* vacancy on the C site near the SiO2-on-4H-SiC(1-100) interface, 2.0 Å into the 4H-SiC from interface 1, at a site bonded to 4 Si: r²SCAN (remark: one site in one model; the defect moves or rebonds away from this site; the same calculation in HSE06 missed its lab check) effective correlation energy U (charge 0) 0.75 eV